Calculated properties

We ran r²SCAN+rVV10 on a polar o-phase (Pca21) Hf0.5Zr0.5O2 (001) film with 6 layers of metal ions and vacuum on both sides (P ∥ c, alt. Hf/Zr planes, 1×2 cell, 1 O²⁻ per 53 Å² relocated from (−) face to (+) face) (remark: not checked against measurements; it may have no barrier to the lower form; only metastable) and found that its expansion (+) or contraction (−) of the 1–2 cation layer spacing relative to bulk (numbering starts at the face the polarization points toward) is 1.2 %, its expansion (+) or contraction (−) of the 2–3 cation layer spacing relative to bulk (numbering starts at the face the polarization points toward) is -1.3 %, its expansion (+) or contraction (−) of the 3–4 cation layer spacing relative to bulk (numbering starts at the face the polarization points toward) is -1.1 %, its expansion (+) or contraction (−) of the 4–5 cation layer spacing relative to bulk (numbering starts at the face the polarization points toward) is 0.4 % and its expansion (+) or contraction (−) of the 5–6 cation layer spacing relative to bulk (numbering starts at the face the polarization points toward) is 7.1 %.